Calculated properties

RPBE on rescaled r2SCAN geometries run on C1 W1 (space group P-6m2), suspended (0001)-oriented film, 0.71 nm in thickness,, 5 atomic planes, top and bottom surfaces terminated by tungsten (remark: this method missed its lab check on elements' work functions) finished: work function = 4.78 eV
RPBE on rescaled r2SCAN geometries run on NbP (space group I41md), free-standing 0.66 nm thick (112) film, 6 atomic layers, unlike faces with the top one Nb-terminated (remark: this method missed its lab check on elements' work functions) finished: electron work function W, mean of the top and bottom sides = 3.99 eV
rev-vdW-DF2 run on N(CH3)2 adlayer on the Al/Rh-terminated RhAl(110) surface, periodic surface cell of 1.01 square nanometres finished: eΦ at an adsorbate coverage of 1.0 per nm² = 4.41 eV, average Bader charge per adsorbate at a coverage of 1.0 nm⁻² = -0.62 e, eΦ at an adsorbate coverage of 2.0 per nm² = 3.99 eV, average Bader charge per adsorbate at a coverage of 2.0 nm⁻² = -0.64 e, eΦ at an adsorbate coverage of 3.0 per nm² = 3.71 eV, average Bader charge per adsorbate at a coverage of 3.0 nm⁻² = -0.66 e
r2SCAN+rVV10 run on Ir(111) + 11.8 H/nm² (adsorbed on the bare surface), in-plane supercell area: 0.76 nm2 (remark: this method missed its lab check on level shifts) finished: work function = 5.29 eV, change in work function from the unmodified surface = -0.36 eV
PBEsol on rescaled r2SCAN geometries run on CuAl2 (space group I4/mcm), free-standing 0.83 nm diameter [001] nanowire, 18 atoms per repeat, as Al12Cu6 (remark: this method missed its lab check on elements' work functions) finished: work function = 4.55 eV
rev-vdW-DF2 run on an adlayer of atomic N on Si-terminated NbSi2(10-12), 1.53 nm² cell (remark: the surface itself rearranges) finished: eΦ at an adsorbate coverage of 2.0 per nm² = 4.89 eV, average Bader charge per adsorbate at a coverage of 2.0 nm⁻² = -1.77 e, eΦ at an adsorbate coverage of 3.9 per nm² = 4.83 eV, average Bader charge per adsorbate at a coverage of 3.9 nm⁻² = -1.86 e, eΦ at an adsorbate coverage of 5.9 per nm² = 4.83 eV, average Bader charge per adsorbate at a coverage of 5.9 nm⁻² = -1.88 e
r2SCAN+rVV10 run on Ag lattice-matched in-plane to an Os(0001) substrate, 3 monolayers finished: work function = 4.73 eV, closest film–substrate contact to Os, first film layer = 2.90 angstrom, first-layer Bader charge per atom = 0.01 e, magnitude of the topmost atomic layer's Hirshfeld magnetic moment per atom (spin only) = 0.00 μ_B, top-layer εd relative to EF = -4.57 eV
r2SCAN+rVV10 run on Ti lattice-matched in-plane to an Rh(100) substrate, 2 monolayers finished: work function = 4.29 eV, closest film–substrate contact to Rh, first film layer = 2.73 angstrom, magnitude of the topmost atomic layer's Hirshfeld magnetic moment per atom (spin only) = 1.14 μ_B, top-layer εd relative to EF = 1.50 eV
PBEsol on rescaled r2SCAN geometries run on MoP (space group P-6m2), free-standing 0.49 nm thick (11-20) film, 3 atomic layers (remark: this method missed its lab check on elements' work functions) finished: work function = 4.78 eV
rev-vdW-DF2 run on MeCp adlayer on the Rh(211) surface, periodic surface cell of 1.78 square nanometres (remark: a forced packing, past saturation) finished: eΦ at an adsorbate coverage of 3.9 per nm² = 3.74 eV, average Bader charge per adsorbate at a coverage of 3.9 nm⁻² = -0.26 e, eΦ at an adsorbate coverage of 4.5 per nm² = 3.73 eV, average Bader charge per adsorbate at a coverage of 4.5 nm⁻² = -0.24 e
r²SCAN run on Al1 Ni1 (space group Pm-3m), suspended 1.71 nm diameter [100]-oriented nanowire, 56 atoms per unit cell, composition Al28Ni28 (remark: this method missed its lab check on elements' work functions) finished: work function = 4.54 eV
r2SCAN+rVV10 run on initially clean RuAl(110) after adsorption of 1.0 N atoms per nm², in-plane supercell area: 1.00 nm2 (remark: r2SCAN+rVV10's magnetism here may be an artefact; this method missed its lab check on level shifts) finished: work function = 4.94 eV, change in work function from the unmodified surface = 0.11 eV
rev-vdW-DF2 run on adlayer of EtCp on Ni/Si-terminated NiSi(010) (axes b < a < c), periodic surface cell of 1.16 square nanometres finished: eΦ at an adsorbate coverage of 0.9 per nm² = 4.22 eV, average Bader charge per adsorbate at a coverage of 0.9 nm⁻² = -1.74 e, eΦ at an adsorbate coverage of 1.7 per nm² = 3.68 eV, average Bader charge per adsorbate at a coverage of 1.7 nm⁻² = -1.57 e, eΦ at an adsorbate coverage of 2.6 per nm² = 3.47 eV, average Bader charge per adsorbate at a coverage of 2.6 nm⁻² = -1.49 e
rev-vdW-DF2 run on surface-bound CH3C on the (111) facet of copper, periodic surface cell of 0.9 square nanometres finished: eΦ at an adsorbate coverage of 4.4 per nm² = 3.92 eV, average Bader charge per adsorbate at a coverage of 4.4 nm⁻² = -0.45 e, eΦ at an adsorbate coverage of 5.5 per nm² = 3.71 eV, average Bader charge per adsorbate at a coverage of 5.5 nm⁻² = -0.44 e, eΦ at an adsorbate coverage of 6.7 per nm² = 3.55 eV, average Bader charge per adsorbate at a coverage of 6.7 nm⁻² = -0.43 e
rev-vdW-DF2 run on CN adsorbate layer on the Si termination of TiSi(210) (axis convention b < c < a), periodic surface cell of 0.97 square nanometres finished: eΦ at an adsorbate coverage of 9.2 per nm² = 7.43 eV, average Bader charge per adsorbate at a coverage of 9.2 nm⁻² = -1.08 e
r2SCAN+rVV10 run on formerly bare TiN(100) after exchanging 11.2 N per nm² for O at 2 O per N, in-plane supercell area: 0.71 nm2 (remark: a rebuilt layer, which a real surface needn't reach) finished: work function = 3.69 eV, change in work function from the unmodified surface = 0.88 eV